DFT results

Compound, Symmetry, Case, Theory, Result
CuNa3Se2, R-3c, -, r2SCAN+rVV10, Cu–Se nearest-neighbor distance 2.23 Å; Na–Se nearest-neighbor distance 2.93 Å
ordered Hf0.5Ti0.5Pd, P4/mmm, -, r2SCAN, D(E_F) 0.68 per eV per atom
SnTl2SeS, P2_1/m, 119Sn Mössbauer spectrum, r2SCAN+rVV10, isomeric shift of Sn referred to CaSnO3 or SnO2 2.63 mm/s; Sn Mössbauer ΔE_Q 1.06 mm/s; EFG V_zz (Sn) -12.8 ×10²¹ V/m²; tin electric field gradient (EFG) asymmetry parameter 0.12
VMgCaF6, P-31c, -, r2SCAN+U, hull distance 31 meV atom⁻¹; theoretical density 3.25 g cm⁻³
Ga2AuCuS4, I-4, -, r2SCAN, m_n* parallel to the (001) plane 0.15 m0; conduction-band effective mass along c 0.14 m0
ordered Mg0.625Zn0.375, I4/mmm, -, r2SCAN, E_f 0.0 eV per atom
GaRuLa2, P2_1/m, -, r2SCAN, N_5d(E_F) of La in states/(eV·La atom) 0.71; N_4f(E_F) of La in states/(eV·La atom) 0.085; N_4d(E_F) of Ru in states/(eV·Ru atom) 0.51; N_4s(E_F) of Ga in states/(eV·Ga atom) 0.064; N_4p(E_F) of Ga in states/(eV·Ga atom) 0.57
α-iron tetraphosphide, -, -, r2SCAN, ΔE(VB1–VB2) 0.02 eV
In9Cu2Ca, I4_1/amd, -, r2SCAN, 3d-projected electron count per Cu site in the occupied bands 9.7; band center ε_3d − E_F of occupied Cu states -3.17 eV; 5s-projected electron count per In site in the occupied bands 1.2; band center ε_5s − E_F of occupied In states -5.26 eV; 5p-projected electron count per In site in the occupied bands 2.1; band center ε_5p − E_F of occupied In states -3.36 eV
Zn9PdIr2, P4/mmm, -, r2SCAN, calculated band gap E_g 0.0 eV
Al2AgNi3Hf2, P3m1, -, r2SCAN, Ni–Al nearest-neighbor distance 2.42 Å; Hf–Ni nearest-neighbor distance 2.56 Å; Ag–Al nearest-neighbor distance 2.61 Å
Pt2FeHf, P4/mmm, -, r2SCAN, absolute local spin moment on Hf including SOC 0.28 μ_B; absolute local spin moment on Fe including SOC 2.67 μ_B; net μ_spin (SOC) 2.13 μB per formula unit